Relaxed structures from a DFT study of Sb on As's site at the As core of the 90° Shockley partial in GaAs (F-43m)

They can include metastable forms and reference structures, such as a clean host or a free molecule. Learned potentials proposed many of the starting structures, and made any amorphous part.

The defect in the dipole's cell (As287Ga288Sb, charge -2), relaxed in r2SCAN:
576
Lattice="19.6274 -19.6999 0.0151 21.968 19.6999 -0.0305 0 0 16.0337" pbc="T T T"
As 20.441 -16.825 0.032
Ga 22.728 -15.995 0.025
As 15.686 -13.53 0.023
As 22.63 -13.537 0.016
Ga 18.005 -12.71 0.023
Ga 24.911 -12.676 0.005
As 10.982 -10.25 0.027
As 17.971 -10.248 0.016
As 24.883 -10.233 0.001
Ga 13.314 -9.414 0.006
Ga 20.29 -9.433 0.011
As 20.322 -6.974 0.009
Ga 22.639 -6.15 0.002
Ga 29.516 -6.194 0.003
Ga 8.595 -6.116 0.024
Ga 15.7 -6.138 0.006
As 36.237 -3.788 -0.008
As 8.502 -3.659 0.026
As 15.826 -3.682 -0.001
As 22.759 -3.692 -0.002
Ga 3.816 -2.87 0.03
Ga 18.185 -2.866 0.003
As 18.523 -0.422 0.004
As 38.275 -0.437 0.001
Ga 20.844 0.423 -0.009
As 35.463 2.821 0.022
As 21.144 2.873 -0.004
As 14.362 3 -0.009
Ga 23.482 3.703 -0.009
Ga 37.768 3.708 0.011
Ga 16.643 3.755 -0.003
As 30.604 6.114 0.017
As 16.713 6.191 -0.002
As 23.587 6.16 -0.003
Ga 19.007 6.997 -0.004
Ga 25.921 6.969 -0.001
Ga 32.946 6.957 0.003
As 19.024 9.443 0
As 25.95 9.432 0
Ga 14.438 10.198 0.014
Ga 21.324 10.263 -0.003
Ga 28.276 10.257 0.007
As 14.417 12.629 0.049
As 21.283 12.715 0
As 28.247 12.723 -0.002
Ga 16.694 13.473 -0.008
Ga 23.586 13.539 -0.002
As 23.482 15.993 -0.002
Ga 18.862 16.796 -0.002
Ga 31.895 -3.02 0.147
As 3.476 -0.417 0.104
Ga 1.145 0.417 0.061
Ga 7.91 0.397 0.067
Ga 30.601 3.628 0.054
Ga 13.883 0.62 0.272
As 32.485 -0.633 0.676
Ga 11.642 0.611 1.307
As 34.737 -0.612 1.808
Ga 12.176 -6.048 1.95
As 12.238 -3.566 1.858
As 28.766 -0.467 1.905
Ga 24.325 0.421 1.946
As 10.971 2.932 1.899
Ga 8.707 7.014 1.946
As 16.993 -16.818 2.038
Ga 19.293 -15.986 2.036
As 19.175 -13.532 2.025
As 26.049 -13.505 1.994
Ga 14.473 -12.747 2.027
Ga 21.479 -12.713 2.018
As 14.467 -10.261 2.017
As 21.442 -10.258 2.012
As 28.308 -10.256 1.987
Ga 30.618 -9.503 1.995
Ga 9.819 -9.388 2.034
Ga 16.8 -9.433 2.021
Ga 23.744 -9.429 2.008
As 30.606 -7.079 1.998
As 16.837 -6.963 2.024
As 23.771 -6.978 2.003
As 9.828 -6.895 2.023
Ga 19.174 -6.151 2.014
Ga 26.078 -6.166 1.994
As 5.029 -3.673 2.042
As 19.301 -3.691 2.018
As 26.171 -3.712 1.987
Ga 35.121 -3.032 2.015
Ga 21.64 -2.857 2.001
Ga 28.481 -2.924 1.994
Ga 14.68 -2.807 1.983
As 21.963 -0.409 1.99
Ga 17.492 0.414 2.032
Ga 39.299 0.427 2.022
As 4.243 2.871 2.015
As 17.718 2.872 2.002
As 24.644 2.87 1.986
Ga 34.16 3.563 2.012
Ga 20.023 3.702 2.004
Ga 27.026 3.656 1.994
Ga 6.495 3.754 1.97
Ga 13.215 3.82 1.969
As 27.095 6.132 1.998
As 34.105 6.071 2.002
As 13.274 6.237 1.998
As 20.13 6.159 2.003
Ga 29.441 6.947 2.031
Ga 15.58 6.984 2.006
Ga 22.442 6.985 2.003
As 15.586 9.416 2.018
As 22.474 9.443 2.005
As 29.464 9.435 2.012
Ga 17.873 10.247 2.009
Ga 24.791 10.266 2.005
As 17.832 12.693 2.013
As 24.763 12.728 2.006
Ga 20.118 13.523 2.007
Ga 27.08 13.566 2.009
As 20.01 15.974 2.006
Ga 22.289 16.813 2.001
As 21.983 19.271 2.016
Ga 32.898 -6.312 2.086
Ga 7.347 -2.793 2.075
As 15.204 -0.398 2.062
Ga 4.661 0.423 2.091
As 31.708 2.776 2.094
As 32.872 -3.89 2.172
As 7.042 -0.339 2.217
Ga 31.032 0.39 2.325
As 11.753 -0.36 3.636
Ga 11.19 -2.749 3.919
Ga 27.698 0.362 3.934
Ga 9.861 3.801 3.929
As 9.85 6.231 3.942
As 20.444 -16.826 4.04
Ga 22.733 -15.996 4.036
As 15.678 -13.545 4.028
As 22.621 -13.544 4.023
Ga 17.998 -12.721 4.025
Ga 24.911 -12.72 4.013
As 10.983 -10.261 4.031
As 17.971 -10.26 4.02
As 24.867 -10.274 4.009
Ga 27.162 -9.471 3.996
Ga 13.304 -9.387 4.013
Ga 20.289 -9.44 4.015
As 20.325 -6.983 4.011
As 27.159 -7.038 4
As 13.322 -6.897 3.989
Ga 29.468 -6.314 4
Ga 22.639 -6.151 4.005
Ga 15.677 -6.108 4.025
Ga 8.674 -6.002 4.035
As 29.471 -3.902 3.986
As 22.76 -3.697 3.999
As 15.773 -3.641 4.033
As 8.701 -3.495 4.04
Ga 3.785 -2.88 4.035
Ga 25.079 -2.872 3.993
Ga 18.155 -2.848 4.018
As 3.447 -0.424 4.04
As 25.364 -0.423 3.979
As 38.098 -0.43 3.958
Ga 1.125 0.416 4.035
Ga 14.05 0.397 4.049
Ga 20.858 0.421 4.021
Ga 35.714 0.403 3.971
As 28.163 2.811 4.016
As 14.287 2.871 3.958
As 21.158 2.872 4.002
As 35.419 2.852 4.01
As 7.578 2.997 3.998
Ga 16.584 3.684 4.002
Ga 23.497 3.697 3.996
Ga 37.753 3.692 3.999
As 16.685 6.138 4.009
As 23.601 6.161 4
Ga 32.944 6.942 4.013
Ga 12.141 7.017 3.999
Ga 18.983 6.969 4.008
Ga 25.936 6.978 4.002
As 12.131 9.44 4.001
As 19.01 9.423 4.013
As 25.974 9.451 4.004
Ga 14.441 10.197 4.027
Ga 21.31 10.252 4.01
Ga 28.304 10.299 4.011
As 21.271 12.706 4.013
As 28.308 12.784 4.006
Ga 16.684 13.494 4.026
Ga 23.572 13.53 4.008
As 23.458 15.984 4.008
Ga 18.848 16.815 4.004
As 36.228 -3.76 4.055
As 18.51 -0.404 4.075
Ga 30.582 3.61 4.1
As 30.599 6.1 4.054
As 14.42 12.621 4.06
Ga 31.699 -3.027 4.154
Ga 8.078 0.609 4.301
As 31.222 -0.627 4.543
Ga 10.314 0.602 5.336
As 28.907 -0.614 5.813
As 10.945 2.925 5.91
As 16.957 -16.827 6.042
Ga 19.267 -16.002 6.039
As 19.16 -13.544 6.034
As 26.046 -13.507 6.03
Ga 14.51 -12.703 6.032
Ga 21.467 -12.725 6.028
As 21.429 -10.268 6.022
As 28.307 -10.264 5.999
As 14.486 -10.233 6.014
Ga 30.61 -9.483 6.018
Ga 9.82 -9.395 6.036
Ga 16.815 -9.423 6.022
Ga 23.731 -9.442 6.011
As 30.593 -7.062 6.026
As 16.852 -6.963 6.014
As 23.752 -6.992 6.011
As 9.828 -6.903 6.035
Ga 19.184 -6.152 6.014
Ga 26.057 -6.191 6.005
Ga 12.173 -6.051 6.013
As 5.003 -3.703 6.027
As 19.311 -3.697 6.008
As 26.134 -3.744 6.003
As 12.226 -3.564 6.011
Ga 28.447 -3.017 5.991
Ga 21.648 -2.865 6.005
Ga 35.055 -2.928 6.046
Ga 7.308 -2.813 6.024
As 34.808 -0.466 6.03
As 21.971 -0.418 6.01
Ga 24.294 0.425 5.995
Ga 39.219 0.411 6.002
As 4.238 2.874 6.027
As 17.698 2.865 6.011
As 24.63 2.873 6.005
Ga 13.236 3.717 5.971
Ga 20.017 3.688 6.004
Ga 27 3.676 6.003
Ga 34.236 3.689 6.047
Ga 6.5 3.754 6.027
As 20.127 6.148 6.009
As 27.087 6.146 6.01
As 13.261 6.165 5.989
As 34.16 6.155 6.018
Ga 8.71 7.001 5.962
Ga 15.559 6.963 6.013
Ga 22.442 6.972 6.005
Ga 29.43 6.967 6.038
As 15.576 9.403 6.03
As 22.472 9.431 6.01
As 29.46 9.447 6.02
Ga 17.864 10.242 6.018
Ga 24.789 10.251 6.008
As 17.826 12.691 6.03
As 24.754 12.711 6.008
Ga 20.109 13.536 6.014
Ga 27.068 13.542 6.005
As 20.001 15.992 6.016
Ga 22.282 16.826 6.011
As 21.963 19.284 6.003
Ga 32.887 -6.279 6.064
As 32.844 -3.858 6.113
Ga 14.636 -2.779 6.06
As 6.757 -0.403 6.104
Ga 4.479 0.412 6.071
Ga 17.316 0.421 6.072
As 31.919 2.821 6.081
As 14.924 -0.329 6.2
Ga 32.551 0.42 6.27
As 10.203 -0.388 7.643
Ga 10.814 -2.775 7.919
Ga 27.862 0.365 7.896
Ga 9.875 3.773 7.93
As 20.432 -16.83 8.045
Ga 22.72 -16.002 8.039
As 15.679 -13.536 8.041
As 22.619 -13.547 8.032
Ga 17.997 -12.714 8.04
Ga 24.899 -12.691 8.021
As 10.982 -10.254 8.044
As 17.967 -10.252 8.032
As 24.862 -10.254 8.018
Ga 27.163 -9.464 8.003
Ga 13.314 -9.416 8.022
Ga 20.286 -9.436 8.027
As 20.318 -6.978 8.025
As 27.159 -7.031 8.011
As 13.353 -6.942 7.996
Ga 29.456 -6.267 8.03
Ga 22.635 -6.154 8.018
Ga 8.596 -6.117 8.041
Ga 15.7 -6.139 8.021
As 29.502 -3.855 8.017
As 8.504 -3.661 8.043
As 15.827 -3.683 8.014
As 22.753 -3.697 8.015
Ga 3.812 -2.868 8.043
Ga 18.186 -2.868 8.017
Ga 25.073 -2.862 8.005
As 31.352 -0.632 8.023
As 18.524 -0.424 8.015
As 25.45 -0.424 7.952
As 38.161 -0.428 8.031
Ga 20.845 0.42 7.997
As 28.196 2.824 7.98
As 35.439 2.822 8.037
As 7.633 2.878 8.007
As 21.146 2.869 8.011
As 14.362 3.002 8.009
Ga 23.485 3.698 8.008
Ga 37.742 3.699 8.027
Ga 16.644 3.754 8.016
As 30.609 6.093 8.027
As 9.844 6.206 7.962
As 16.713 6.188 8.019
As 23.59 6.156 8.013
Ga 12.141 6.985 7.99
Ga 19.007 6.997 8.013
Ga 25.925 6.964 8.017
Ga 32.945 6.952 8.025
As 12.133 9.413 7.996
As 19.024 9.443 8.019
As 25.953 9.429 8.017
Ga 14.429 10.216 8.029
Ga 21.322 10.266 8.013
Ga 28.279 10.253 8.029
As 21.281 12.719 8.015
As 28.249 12.72 8.017
Ga 16.666 13.518 8.026
Ga 23.584 13.541 8.012
As 23.478 15.995 8.009
Ga 18.828 16.817 8.019
As 36.195 -3.738 8.056
Ga 31.764 -2.994 8.117
As 3.46 -0.417 8.108
Ga 35.799 0.346 8.134
Ga 1.119 0.411 8.058
Ga 7.914 0.397 8.083
Ga 30.606 3.596 8.052
As 14.398 12.65 8.056
Ga 13.885 0.621 8.289
Ga 11.644 0.612 9.325
As 12.239 -3.568 9.874
As 10.972 2.934 9.916
Ga 19.28 -15.991 10.049
As 19.171 -13.536 10.04
As 26.048 -13.508 10.009
Ga 14.476 -12.74 10.047
Ga 21.474 -12.719 10.034
As 14.469 -10.257 10.034
As 21.435 -10.263 10.029
As 28.308 -10.259 10.002
Ga 30.621 -9.502 10.016
Ga 16.801 -9.43 10.038
Ga 23.736 -9.437 10.026
As 30.608 -7.083 10.015
As 16.837 -6.962 10.04
As 23.758 -6.987 10.023
As 9.829 -6.898 10.04
Ga 19.173 -6.152 10.031
Ga 26.062 -6.177 10.014
Ga 12.177 -6.05 9.966
As 19.297 -3.692 10.035
As 26.154 -3.726 10.009
Ga 21.635 -2.86 10.017
Ga 28.457 -2.92 9.996
Ga 14.681 -2.808 9.998
As 28.76 -0.47 9.983
As 21.938 -0.411 10.007
As 34.527 -0.449 10.049
Ga 17.495 0.412 10.047
Ga 24.289 0.418 9.952
Ga 39.291 0.417 10.017
As 4.241 2.87 10.028
As 17.719 2.869 10.019
As 24.643 2.865 10.003
Ga 34.188 3.575 10.043
Ga 20.024 3.699 10.018
Ga 27.032 3.65 10.005
Ga 6.494 3.753 9.985
Ga 13.215 3.823 9.986
As 27.098 6.126 10.015
As 34.114 6.08 10.025
As 13.273 6.241 10.015
As 20.132 6.155 10.017
Ga 29.451 6.923 10.046
Ga 8.707 7.012 9.963
Ga 15.577 6.992 10.022
Ga 22.443 6.984 10.017
As 15.581 9.427 10.03
As 22.475 9.443 10.019
As 29.469 9.419 10.031
Ga 17.869 10.256 10.022
Ga 24.791 10.267 10.019
As 17.826 12.702 10.023
As 24.763 12.729 10.019
Ga 20.113 13.532 10.018
Ga 27.081 13.566 10.024
As 20.005 15.98 10.013
Ga 22.284 16.814 10.01
As 21.98 19.271 10.017
As 16.983 -16.823 10.05
Ga 9.819 -9.392 10.051
Ga 32.882 -6.235 10.074
As 32.872 -3.807 10.12
As 5.028 -3.672 10.054
Ga 7.347 -2.793 10.09
Ga 35.096 -2.815 10.061
As 15.206 -0.399 10.078
Ga 4.657 0.422 10.096
As 31.757 2.78 10.085
As 7.04 -0.339 10.229
Ga 31.196 0.364 10.178
As 11.754 -0.36 11.653
Ga 11.19 -2.749 11.935
Ga 27.597 0.378 11.912
Ga 35.863 0.373 11.879
Ga 9.86 3.804 11.946
Ga 22.73 -15.999 12.05
As 15.69 -13.535 12.045
As 22.62 -13.547 12.039
Ga 18.005 -12.714 12.043
Ga 24.909 -12.725 12.028
As 17.974 -10.255 12.038
As 24.862 -10.281 12.026
Ga 27.158 -9.483 12.011
Ga 13.304 -9.387 12.03
Ga 20.29 -9.439 12.033
As 27.148 -7.055 12.016
As 20.322 -6.983 12.031
As 13.321 -6.897 12.006
Ga 29.456 -6.336 12.013
Ga 22.634 -6.155 12.025
Ga 15.677 -6.108 12.042
As 29.446 -3.931 11.991
As 22.748 -3.702 12.02
As 36.233 -3.738 12.033
Ga 3.786 -2.879 12.047
Ga 25.064 -2.882 12.008
Ga 18.153 -2.849 12.036
As 3.455 -0.423 12.048
As 25.298 -0.429 11.994
As 38.212 -0.423 12.025
Ga 1.137 0.417 12.033
Ga 20.849 0.421 12.042
As 28.16 2.801 12.033
As 35.452 2.836 12.036
As 14.287 2.871 11.974
As 21.156 2.872 12.019
As 7.577 2.998 12.014
Ga 16.583 3.685 12.017
Ga 23.494 3.699 12.007
Ga 37.755 3.703 12.018
As 16.684 6.14 12.022
As 9.851 6.234 11.96
As 23.601 6.162 12.015
Ga 32.948 6.94 12.03
Ga 12.142 7.021 12.018
Ga 18.984 6.966 12.02
Ga 25.935 6.981 12.013
As 12.134 9.445 12.022
As 19.011 9.419 12.02
As 25.974 9.453 12.018
Ga 14.437 10.225 12.033
Ga 21.311 10.252 12.022
Ga 28.306 10.295 12.024
As 14.413 12.655 12.048
As 21.272 12.706 12.021
As 28.308 12.782 12.02
Ga 16.683 13.518 12.029
Ga 23.573 13.53 12.021
As 23.46 15.984 12.017
Ga 18.861 16.821 12.021
As 20.441 -16.826 12.052
As 10.982 -10.262 12.05
Ga 8.673 -6.002 12.05
As 15.772 -3.642 12.05
As 8.7 -3.494 12.056
As 18.504 -0.405 12.095
Ga 14.052 0.397 12.065
Ga 30.605 3.556 12.105
As 30.61 6.065 12.075
Ga 31.702 -3.15 12.153
Ga 8.075 0.609 12.315
Sb 31.25 -0.612 12.681
Ga 10.312 0.601 13.35
As 28.796 -0.614 13.788
As 10.944 2.924 13.927
As 26.048 -13.503 14.047
Ga 14.52 -12.694 14.045
Ga 21.473 -12.721 14.046
As 21.433 -10.266 14.04
As 28.312 -10.258 14.016
As 14.489 -10.227 14.032
Ga 30.615 -9.475 14.04
Ga 16.818 -9.419 14.04
Ga 23.734 -9.442 14.029
As 16.851 -6.961 14.032
As 23.753 -6.994 14.03
As 30.612 -7.048 14.04
Ga 19.184 -6.15 14.034
Ga 26.059 -6.202 14.022
Ga 12.172 -6.051 14.031
As 26.127 -3.76 14.018
As 5.002 -3.702 14.042
As 19.308 -3.696 14.028
As 12.225 -3.564 14.028
Ga 28.429 -3.022 13.981
Ga 21.643 -2.864 14.026
Ga 35.102 -2.913 14.033
Ga 7.306 -2.812 14.04
As 21.958 -0.417 14.037
As 34.908 -0.44 13.971
Ga 24.273 0.435 14.015
Ga 39.329 0.426 14.013
As 4.237 2.876 14.043
As 17.697 2.866 14.027
As 24.625 2.879 14.02
Ga 13.235 3.716 13.988
Ga 20.016 3.689 14.02
Ga 26.992 3.689 14.003
Ga 6.5 3.756 14.044
As 20.126 6.149 14.024
As 13.261 6.164 14.006
As 27.083 6.154 14.024
As 34.171 6.165 14.036
Ga 8.713 7.005 13.981
Ga 15.558 6.968 14.024
Ga 22.44 6.974 14.02
Ga 29.431 6.961 14.045
As 15.575 9.41 14.034
As 22.471 9.432 14.024
As 29.46 9.443 14.034
Ga 17.869 10.234 14.024
Ga 24.788 10.253 14.023
As 17.836 12.678 14.02
As 24.753 12.712 14.023
Ga 20.12 13.528 14.028
Ga 27.068 13.544 14.019
As 20.019 15.98 14.024
Ga 22.298 16.821 14.028
As 22.035 19.285 14.031
As 16.975 -16.822 14.06
Ga 19.278 -15.995 14.058
As 19.169 -13.537 14.051
Ga 9.819 -9.394 14.051
As 9.827 -6.901 14.052
Ga 32.918 -6.294 14.09
As 32.896 -3.872 14.131
Ga 14.635 -2.779 14.077
As 6.756 -0.402 14.12
Ga 4.477 0.413 14.087
Ga 17.315 0.422 14.092
Ga 34.283 3.701 14.051
As 14.923 -0.329 14.218
As 31.955 2.848 14.158
Ga 32.697 0.495 14.511
As 10.2 -0.387 15.659
Ga 10.812 -2.774 15.936
Ga 27.85 0.409 15.89
Ga 9.874 3.772 15.946
Ga 27.187 -9.431 16.02
As 27.207 -6.985 16.027
As 13.352 -6.94 16.014
As 29.571 -3.739 16.024
Ga 25.082 -2.864 16.018
As 25.465 -0.419 15.955
Ga 35.975 0.375 15.971
As 7.632 2.879 16.024
As 28.19 2.851 15.987
As 9.844 6.205 15.98
Ga 12.142 6.983 16.007
As 12.137 9.411 16.014
